DFT results

We ran PET-OMat-S (machine-learned potential) on monoclinic molybdenum diphosphide (space group C2/m) and found that its lowest optical phonon at the zone centre (negative if imaginary) is 170.5 cm⁻¹.
We ran GGA-PBEsol on orthorhombic Sn2OFBr (space group Cmme) (+1.8% shear strain between [010] and [001]) and found that its lowest optical phonon at the zone centre (negative if imaginary) is 41.41 cm⁻¹, its mean electronic relative permittivity is 6.456 and its long-wavelength refractive index (mean over directions) is 2.541.